formula, space group, functional, result
NiSi₅P₄, #82, r2SCAN, density 3.01 g/cm³; energy above competing phases 13 meV/atom; cohesive energy 4.39 eV/atom
Zr₃Se₄, #65, r2SCAN, density 6.24 g/cm³; energy above competing phases 89 meV/atom; cohesive energy 5.37 eV/atom; states at Fermi level 0.56 per eV per atom
Ru₂Al₄Si, #62, r2SCAN, density 5.26 g/cm³; energy above competing phases 106 meV/atom; cohesive energy 5.07 eV/atom; states at Fermi level 0.33 per eV per atom
LiCu2VSe4, P-42m, r2SCAN, density 4.36 g/cm³; energy above competing phases 3 meV/atom; cohesive energy 3.78 eV/atom
La₂RhIrO₆, #12, r2SCAN, density 8.93 g/cm³; energy above competing phases 82 meV/atom; cohesive energy 6.01 eV/atom
RbSbTeSe, #1, r2SCAN+rVV10, density 4.64 g/cm³; energy above competing phases 17 meV/atom; cohesive energy 2.90 eV/atom
Sc₃ZrN₄, #166, r2SCAN, density 5.08 g/cm³; energy above competing phases 17 meV/atom; cohesive energy 6.76 eV/atom; states at Fermi level 0.15 per eV per atom
SbNOF₆, #4, r2SCAN+rVV10, density 3.64 g/cm³; energy above competing phases -59 meV/atom; cohesive energy 3.67 eV/atom